Calculated properties

At the rev-vdW-DF2 level, the elementary step CH₃CH₂OH* + I* → CH₃CH₂O* + HI* on Mo(110) shows a transition-state O–H bond length for the bond being broken of 1.96 angstrom, a H–I distance in the transition state, forming bond of 1.72 angstrom, a rigid-slab imaginary frequency at the first-order saddle point, given as a positive number of 334 cm⁻¹, a net Bader charge on the adsorbate in the activated complex of -0.68 e and a ZPVE correction to the forward barrier height of -0.19 eV.
At the CCSD(T)//ωB97X-D3(BJ) level, the gas-phase electron-impact dissociative ionization SbHBr + e⁻ → Br⁺ + SbH + 2e⁻ (remark: not checked against measurements) shows a reaction threshold energy from thermochemistry at 0 K of 14.20 eV.
At the RPBE on r2SCAN+rVV10 geometries level, a metal-ferroelectric-metal stack of (001)-oriented P4mm PbTiO₃ and Pt(001) electrodes at zero bias (17 cation planes thick, ending in PbO, at -2% biaxial strain, fcc Pt strained to fit the film, abrupt single-domain model) (remark: the same calculation in HSE06 missed its lab check) shows an electron Schottky barrier height with polarization pointing away from the interface of 1.36 eV, a conduction-band offset from the electrode Fermi level (P toward the interface) of 0.73 eV, a Φp (P pointing away from the interface) of 0.45 eV and an EF − EV at the interface that the polarisation points towards of 1.09 eV.
According to RPBE//rev-vdW-DF2, the elementary step cyclo[C(CH₂CH₃)(SiCl)CHCHCHCH]* → C5H4Et* + SiCl* on δ-Ni₂Si(100) (Ni termination, cell axes b < a < c) (remark: a lower path, on which other bonds change too, may exist) has an activation barrier relative to the adsorbed reactant of 1.01 eV.
According to RPBE//r2SCAN+rVV10, the etch step (*Si)(*SiF)SiF2 + HF(g) → (*SiF)SiF3 + *SiH (HF breaking the Si-Si back bond; once the site has reacted with 1 F2) on Si(110) with a monolayer of F (one on each outermost Si atom) (1.25 nm² cell) (remark: not checked against measurements) has an energy of adsorption before reaction (negative = favourable) of 0.03 eV and a reaction energy from separated reactants to product of -1.95 eV.
At the rev-vdW-DF2 level, interstitial B at the coincidence interface of Al3Sc(111) with two sheets of graphene (one solute atom per 0.87 nm², matched at 3:16 surface cells, rotated by 30°, graphene strained by 1.8% and 1.8%) (remark: not checked against measurements; an idealized interface, with no sites tried inside the graphene) shows an E_seg,min (bulk interstitial reference in Al₃Sc, negative = bound) of -0.71 eV.
According to ωB97X-D3(BJ), gaseous HfF(NMe2)3 (name: tris(dimethylamido)fluorohafnium) has a Hf Hirshfeld charge of 0.73 e, a F Hirshfeld charge of -0.32 e and a Hirshfeld group charge per coordinated dimethylamide of -0.14 e.
At the PBEsol ΔSCF on r2SCAN geometries level, a vacancy–germanium defect pair (V_{O}–Ge_{Zr}) in monoclinic zirconium dioxide (P2₁/c, No. 14) (charge +2, on the O site with 3 Zr at 2.05 to 2.16 Å, atom: Zr with 6 O at 2.03 to 2.24 Å, 2.2 Å from the defect) (remark: such values missed their lab check, which had only other elements) shows a ΔBE(Zr 3d) vs. defect-free bulk of 0.58 eV.
According to ωB97M-V/SMD//B3LYP-D4, the aqueous cleavage of the Ge-H bond of Ge(GeH3)3-H (a cluster model of germanium) by OH⁻ (3 further explicit waters, etchant at 1 mol/L, direct path with no adduct) (remark: this method missed its lab check) has a ΔG(separated reactants → reactant complex) at 25 °C of 28.9 kJ/mol, a ΔG of the intermediate vs. separated reactants (bond broken, new group bound to the center, 25 °C) of 118.2 kJ/mol, a Gibbs free energy of the second transition state (H transfer) relative to the separated reactants at 25 °C of 126.5 kJ/mol and a ΔGPC relative to isolated reactants (T = 25 °C) of 22.3 kJ/mol.
According to optB88-vdW//rev-vdW-DF2, the reaction cyclo[CCHCHCHCH]* → cyclo[CCCHCHCH]* + H* on Al-terminated γ-TiAl(110) (remark: the same calculation in rev-vdW-DF2 missed its lab check) has an activation barrier relative to the adsorbed reactant of 0.13 eV.
According to r2SCAN+rVV10, tBuNH2 adsorbed on amorphous SiO2 with 4.1 OH per nm² (coverage 0.69 per nm², intact) (remark: one small patch, and a learned potential made the glass; the surface is metastable, as it has a lower form; at best metastable, as a reacted form is lower in r2SCAN+rVV10) has an adsorbate net charge from Bader analysis of 0.14 e and a vacuum level shift ΔE_vac due to adsorption of -0.07 eV.
At the r2SCAN+rVV10 level, BuSH adsorbed on bare Co(0001) (coverage 1.19 per nm², intact) (remark: at best metastable, as a reacted form is lower in r2SCAN+rVV10) shows a deformation energy of the substrate of 0.11 eV, a molecular deformation energy on adsorption of 0.05 eV, an interaction energy between the distorted adsorbate and distorted surface of -1.77 eV and an E_ads,nl (nonlocal dispersion part of the adsorption energy) of -0.53 eV.
At the optB88-vdW//rev-vdW-DF2 level, the bond-breaking step that turns adsorbed CHNH₂ into adsorbed CNH₂ plus hydrogen adatom on Hf/N-terminated HfN(100) (remark: the same calculation in rev-vdW-DF2 missed its lab check; the program warned about an electronic state) shows an activation barrier relative to the adsorbed reactant of 1.27 eV.
According to hybrid DFT (HSE06), substitutional molybdenum on the yttrium site (Mo_{Y}) in rhombohedral yttrium oxyfluoride has a closest molybdenum–oxygen distance, charge state 0 of 2.07 angstrom, a Mo displacement from the ideal lattice site, charge state 0 of 0.20 angstrom, a closest molybdenum–oxygen distance, charge state -2 of 2.06 angstrom, a Mo displacement from the ideal lattice site, charge state -2 of 0.93 angstrom, a closest molybdenum–oxygen distance, charge state -3 of 2.09 angstrom and a Mo displacement from the ideal lattice site, charge state -3 of 1.04 angstrom.
According to DFT (r2SCAN), H_i in a-InGaZnO₄ (quench rate 3 K/ps) (charge +1, as a hydroxyl whose O is bonded to Ga at 1.89 Å, Zn at 2.03 Å, Zn at 2.13 Å, with the next O 1.54 Å from H) (remark: a learned potential made the glass; this method's wavenumbers just missed their lab check) has an O-H stretching vibration wavenumber without anharmonic correction of 2668 cm⁻¹, an O–H bond length of 1.018 angstrom and a net Bader charge of H of 0.61 e.
At the r2SCAN with spin–orbit coupling level, Pd₂Sb₂Sr (P4/nmm, No. 129) (r2SCAN structure) shows a ρλ along the a axis at constant λ of 15.3 ×10⁻¹⁶ Ω m², a (ρ₀λ)_c, constant mean free path of 46.5 ×10⁻¹⁶ Ω m² and a product of bulk resistivity and electron mean free path ρ0λ (constant λ, conductivity averaged over directions) of 19.8 ×10⁻¹⁶ Ω m².
According to r2SCAN+rVV10, barium-doped HfO₂ in the polar Pca2_1 phase, Ba on 3.12% of cation sites with compensating V_O on 1.56% of O sites ((001) film at +1% biaxial strain, one quasi-random Hf31BaO63 cell, uniform polarization reversal with the polar and spacer layers swapping roles) has a volume per cation at the transition state of 34.32 Å³ and a calculated electronic band gap (at the transition state) of 4.30 eV.
At the r2SCAN+rVV10 level, monoclinic P21/c Hf₀.₅Zr₀.₅O₂ with uncompensated V_O on 1.56% of the O sites (clamped to the polar phase's (111) plane at 0% biaxial strain, in its own lowest orientation, one quasi-random Hf16Zr16O63 cell) (remark: the monoclinic phase is strongly distorted) shows a crystallographic density of 7.836 g cm⁻³ and an effective polar vibrational mode frequency of 290 cm⁻¹.
At the r2SCAN+rVV10 level, the reaction Ti(NMe2)4 → C8H23N4Ti* + H* (by C-H scission; Ti(NMe2)4 = tetrakis(dimethylamido)titanium) on clean Cu(111) (0.88 nm² cell) (remark: this method missed its lab check on barriers; crowded by its periodic images) shows an Ea from the adsorbed state of 0.97 eV and a TS energy relative to separated reactants of -0.56 eV.
According to LAK on r2SCAN geometries, an O atom (bonded to 4 In at 2.09 to 2.36 Å) in In₂O₃ with an amorphous structure (defect-free, quenched sample 1) (remark: such values missed their lab check; a learned potential made the glass) has a ¹⁷O NMR quadrupolar coupling parameter C_Q of -1.95 MHz.
At the r2SCAN with spin–orbit coupling + Boltzmann transport with a constant mean free path level, AlC₃Y₃ (Pmma, No. 51) (r2SCAN structure, axes b < a < c) (remark: not checked against measurements; without dispersion, so weakly bound layers or chains may lie too far apart) shows an orbital magnetoresistance with the field perpendicular to the current (three-axis average, field × mean free path = 100 T nm) of 0.96 %, an orbital magnetoresistance with the field perpendicular to the current (three-axis average, field × mean free path = 1000 T nm) of 36 %, an orbital magnetoresistance with field parallel to current (average of three axes, B times mean free path = 100 T nm) of 0.28 % and an orbital magnetoresistance with field parallel to current (average of three axes, B times mean free path = 1000 T nm) of 6.3 %.
At the ωB97X-D3(BJ) level, gaseous NH2F⁺ (doublet, cation of: fluoroamine) shows a N Hirshfeld charge of 0.27 e, a Hirshfeld partial charge on each hydrogen atom of 0.27 e, a F Hirshfeld charge of 0.19 e, a Hirshfeld ρs(N) of 0.72, a Hirshfeld spin density on each hydrogen atom of 0.03 and a Hirshfeld ρs(F) of 0.23.
At the ωB97M-V//ωB97X-D3(BJ) level, gaseous Ta(O)Me (name: methyloxotantalum) (remark: spin-contaminated) shows a Ta 6s character of the vertically ionized orbital of 46 %, a Ta 5d character of the vertically ionized orbital of 45 %, a fraction of the vertically ionized orbital outside the occupied free-atom shells of 6 % and an RMS radius of the orbital vacated by vertical ionization of 1.6 angstrom.
According to HISS, N_O + H near the interface of amorphous Al₂O₃ on amorphous InGaZnO₄ (2.5 Å into the amorphous InGaZnO4 from interface 1) (remark: one site in one model; a metastable level in HSE06; the passivant doesn't stay bonded at the defect; its depth differs with its charge; the same calculation in HSE06 missed its lab check) has a trap energy ET − EV for the +3/+2 transition, with respect to the a-InGaZnO₄ valence band of 2.12 eV and a trap energy ET − EV for the +2/+1 transition, with respect to the a-InGaZnO₄ valence band of 2.22 eV.
At the rev-vdW-DF2 level, P in place of one Sc atom 2.6 Å below the Sc-terminated ScSi(010) surface (axes c < a < b, P relaxes off the site) shows a P height above the topmost atoms of the clean surface of -3.51 angstrom, an off-center displacement of P of 0.88 angstrom, a minimum P–Si interatomic distance of 2.18 angstrom, a q_Bader(P) of -1.21 e and a largest atomic displacement in the host lattice of 0.30 angstrom.
According to B2GP-PLYP-D3(BJ)//ωB97X-D3(BJ), the reaction SiHFCl(g) + e⁻ → SiFCl⁺(g) + H(g) + 2e⁻ (remark: not checked against measurements) has a reaction threshold energy from thermochemistry at 0 K of 11.87 eV.
At the r2SCAN + Kubo-Greenwood on PBEsol geometries level, randomly placed interstitial O atoms in W (Im-3m) (3.0 per 100 lattice sites, atoms at rest, averaged over directions) (remark: not checked against measurements; spin-orbit coupling, which is left out, would probably raise it) shows a ρ_res of 24.1 μΩ·cm and a specific residual resistivity of the defects ρ0/c of 8.0 μΩ cm per % of sites.
At the rev-vdW-DF2 on r2SCAN+rVV10 geometries level, one W atom on a free-standing 1H-MoTe₂ sheet with an O impurity on one Te site of the upper surface (remark: not checked against measurements; the top is a crossing of two electronic states; assumes that the spin changes freely) shows a ΔE‡ for downward passage through the sheet, relative to the landing site on the upper face of 5.00 eV and an Ea for penetration of the sheet from below, from the landing site of 0.69 eV.
At the RPBE//rev-vdW-DF2 level, the surface reaction CH₃CC_ads → CH₂CC_ads + H_ads on single-crystal Ni(111) (remark: not checked against measurements) shows a reaction energy with each species adsorbed separately of 0.38 eV.
At the rev-vdW-DF2//r2SCAN+rVV10 level, the reaction N-H* + SiMe3(NMe2) → N-SiMe3* + HNMe2 (SiMe3(NMe2) = (dimethylamino)trimethylsilane) on a-Si₂N₂O with mixed termination (1.7 NH₂ + 3.4 OH + 3.4 NH per nm²) (1.18 nm² cell) (remark: not checked against measurements; its edge-sharing tetrahedra may be unusually reactive; one patch of a glass that a learned potential made; the slab has a lower form) shows a ΔEr for forming the adsorbed products from the non-interacting reactants of -0.69 eV, a net reaction energy with reactants and products at infinite separation of -0.38 eV and a reaction energy for desorption of the gaseous product of 0.31 eV.
According to HISS, an H2O impurity (one molecule, intact or as two OH) in amorphous 1:3:2 In-Ga-Zn oxide (at a site beside a void where it rests at charge 0 as two hydroxyls, with O bonded to Ga at 1.91 Å, Zn at 2.05 Å, and O bonded to Zn at 2.03 Å, Zn at 2.06 Å, In at 2.17 Å, Fermi level at the conduction band minimum, against water vapour) (remark: a learned potential made the glass; not checked against measurements, and a related check on crystals missed; without dispersion; one site in one model; includes a lasting rearrangement of the glass) has a formation energy of the defect in the 0 charge state of -1.40 eV.
At the r2SCAN+rVV10//rev-vdW-DF2 level, SiHF adsorbed on Si-terminated C54-TiSi2(111) (remark: the same calculation in rev-vdW-DF2 missed its lab check) shows a ΔEf (vs. HF(g), SiH₄(g), H₂(g)) of -1.63 eV.